Computed values

Q: What does r²SCAN with spin–orbit coupling give for Cs2Na12S7 (space group P-3)?
A: The valence-band spin-splitting energy is 0.00 meV, the linear-in-k valence-band spin-splitting parameter is 0.00 eV Å, the spin splitting Δ_CB is 0.00 meV and the k-linear conduction-band spin-splitting coefficient is 0.00 eV Å.

Q: What does HSE06 give for RbSeS2 (space group P1)?
A: The theoretical minimum vertical gap between the valence and conduction bands is 2.02 eV and the theoretical E_g (with SOC) is 1.98 eV.

Q: What does r2SCAN give for Ca2Mg3Ga2 (space group C2/m)?
A: The interband imaginary permittivity ε″ at 3 eV is 7.1 and the interband imaginary permittivity ε″ at 5 eV is 3.7.

Task: estimate the r2SCAN result for Zr2Ta (space group Cm).
Answer: unscreened intraband plasma energy 3.52 eV, minimum unscreened plasma energy over polarizations 2.81 eV, lowest volume plasmon energy E_p 17.81 eV, localized surface plasmon resonance quality factor −ε_1/ε_2 at 633 nm 0.38, solar absorptance of an opaque sample 35 % and daylight transmission at 10 nm thickness 28 %

Q: What does r2SCAN give for AuSe2 (space group P2_1/m)?
A: The interband imaginary permittivity ε″ at 3 eV is 12 and the interband imaginary permittivity ε″ at 5 eV is 7.7.

Task: estimate the r²SCAN shifted to the HSE06 gap result for KNaCuCl3 (space group Cmcm).
Answer: direct absorption edge (α = 1 μm⁻¹) 4.23 eV, theoretical excess of the optical onset over the energy gap 0.09 eV, direct absorption edge (α = 10 μm⁻¹) 5.30 eV, optical absorption coefficient for vertical transitions at a wavelength of 589 nm 0.00 per μm and ideal PCE at 0.5 μm absorber thickness (direct transitions only) 0.0 %

Task: estimate the r2SCAN result for C14 Laves phase LuOs2.
Answer: zz component of the Lu electric-field-gradient tensor in its principal axis system -1.24 ×10²¹ V/m², Lu-site field-gradient asymmetry parameter 0.00, magnitude of e²qQ/h at the Lu site 105 MHz and highest pure quadrupole resonance frequency of lutetium 22.5 MHz

Q: What does r2SCAN give for Zr6AuIn (space group Pm-3)?
A: The small-sphere absorption in water over the 400–700 nm range is 16 μm²/μm³ and the small-sphere absorption in water over the 700–1350 nm range is 3.1 μm²/μm³.

Task: estimate the r2SCAN result for Ti2MnCo3 (space group P6_3/mmc).
Answer: magnetization 0.64 T and P(E_F) -48 %

Q: What does r²SCAN+rVV10 give for AgPb2IBr4 (space group C2/m)?
A: The energy above hull (E_hull) is 29 meV atom⁻¹, the cohesive energy E_c is 2.92 eV/atom, the calculated density is 6.66 g/cm3 and the formation energy per atom including spin-orbit coupling is -0.757 eV/atom.

Task: estimate the r2SCAN result for PbCd2ZnF8 (space group P2/m).
Answer: electron effective mass along the a axis 0.74 m_0, effective electron mass in the b direction 0.76 m_0 and effective mass of electrons along the crystallographic c axis 1.8 m_0

Q: What does r2SCAN give for Gd2Au (space group Pnma)?
A: The theoretical E_g (with SOC) is 0.00 eV.